crystal	symmetry	theory	theoretical band gap [eV]
Ge2N2O	Cmc21	DFT-HSE06	4.66